With optB88-vdW//r2SCAN+rVV10, we obtain for the reaction C5H10F3OSi* + H* → C5H11F3OSi at a full inhibitor layer of (dimethylamino)dimethyl(3,3,3-trifluoropropyl)silane (bound by SiMe2(C2H4CF3)(NMe2) + H* → SiC5H10F3* + C2H7N; 2.1 per nm²) on amorphous SiO₂ film surface with an areal OH density of 4.1/nm² (1.45 nm² surface unit cell) (remark: r2SCAN+rVV10 missed its lab check on layers' densities and losses; one patch of a glass that a learned potential made; the reference surface relaxed to a lower form; the slab has a lower form) an E_rxn, adsorbed final state of 1.97 eV, a reaction energy with products at infinite separation of 3.17 eV and an energy of desorption of the volatile product of 1.20 eV.
With optB88-vdW//r2SCAN+rVV10, we obtain for the reaction O-H* + Y(MeCp)3 → O-Y(MeCp)2* + MeCpH (Y(MeCp)3 = tris(methylcyclopentadienyl)yttrium) at a full inhibitor layer of butanethiol (bound by BuSH + OH* → C4H9S* + H2O; 3.3 per nm²), less one molecule per cell, on amorphous HfO₂ film surface with an areal OH density of 6.7/nm² (1.19 nm² surface unit cell) (remark: not checked against measurements; one patch of a glass that a learned potential made; the separated products may be too high) a net reaction energy with reactants and products at infinite separation of -0.47 eV.
Calculations on the reaction SiH2I2 → SiH2I* + I* at a full inhibitor layer of butanethiol (bound by BuSH → C4H9S* + ½ H2; 6.1 per nm²), less one molecule per cell, on W (110), bare (1.48 nm² surface unit cell) with r2SCAN+rVV10 (remark: not checked against measurements; a product has no bond to the surface, and might desorb; other bonds change too; the inhibitors move aside, over an unknown barrier; the reference layer relaxed to a lower form) yield a reaction energy to the adsorbed products, relative to the separated reactants of -2.90 eV.
Calculations on the reaction O-H* + Ru(C6H6)(chd) → O-Ru(chd)(C6H6·H)* (Ru(C6H6)(chd) = (benzene)(1,3-cyclohexadiene)ruthenium) on H/O/TiN(111) with a full O layer on the next-layer N sites and an H:O ratio of 1:3, H sitting on O (0.93 nm² surface unit cell) with optB88-vdW//r2SCAN+rVV10 (remark: not checked against measurements) yield a reaction energy to the adsorbed products, relative to the separated reactants of 0.47 eV.
With optB88-vdW//r2SCAN+rVV10, we obtain for the reaction MoOF3* + H2 → MoHOF2* + HF on amorphous MoO3 with 4.1 OH per nm² (a model of molybdenum's native oxide), carrying the product of O-H* + MoOF4 → O-MoOF3* + HF (1.46 nm² cell) (remark: not checked against measurements; one patch of a glass that a learned potential made; the precursor's own reaction is doubtful) a net reaction energy with reactants and products at infinite separation of 1.19 eV.
Calculations on the reaction Co(C5H5)(CO)* + H2 → CoH(C5H5)(CO)* + H* (with that H on an atom that held the fragment) on amorphous Si3N4 with 4.3 NH2 and 4.3 NH per nm², carrying the product of CoCp(CO)2 → Co(C5H5)(CO)* + CO (1.16 nm² surface unit cell) with HSE06-D3(BJ)//r2SCAN+rVV10 (remark: not checked against measurements; its edge-sharing tetrahedra may be unusually reactive; one patch of a glass that a learned potential made; other bonds change too; the path runs on past a lower product; the precursor's own reaction is doubtful; the slab has a lower form) yield a reaction energy to the adsorbed products, relative to the separated reactants of 0.22 eV.
With HSE06-D3(BJ)//r2SCAN+rVV10, we obtain for the reaction Si-H* + Ru(tmm)(CO)3 → Si-Ru(CO)3(tmm·H)* (Ru(tmm)(CO)3 = tricarbonyl(trimethylenemethane)ruthenium) on hydrogen-terminated 4H-SiC(0001) surface with one H bonded to each topmost Si (0.98 nm² surface unit cell) (remark: not checked against measurements; on the hexagonally stacked one of this polytype's two terraces) a reaction energy to the adsorbed products, relative to the separated reactants of -0.28 eV.
With optB88-vdW//r2SCAN+rVV10, we obtain for the reaction Si-H* + MoOCl4 → Si-Cl* + MoHOCl3 on Si(110), with one H on each top Si atom (1.25 nm² cell) (remark: not checked against measurements; the gaseous product is hardly bound there) a reaction energy to the adsorbed products, relative to the separated reactants of -0.20 eV.